Calculated properties

otherwise H-covered Ge(001)-2×1, reaction SiH2Cl* + H* → SiH2* + HCl(g) (elimination from an adsorbed fragment; the group's Cl leaves with the other site's H) at the two atoms of one dimer (Ge-SiH2Cl and Ge-H), 2.56 nm² cell
functional: r2SCAN+rVV10
ZPE correction to the activation barrier, measured from the start of the path: -0.07 eV

α-cristobalite SiO2(101) at a single-silanol coverage of 4.9 groups/nm², etch step (*O)3SiF + H2O(g) → (*O)2SiF(OH) + *OH (H2O breaking the Si-O back bond; biaxially strained by -4%), 1.50 nm² cell
functional: r2SCAN+rVV10
change in zero-point energy from the adsorbed reactant to the transition state: -0.09 eV
ZPE correction to E_TS (referenced to the separated reactants): 0.00 eV
ΔZPE for reactant adsorption: 0.1 eV
ΔE_ZPE for forming the product from the separated reactants: 0.08 eV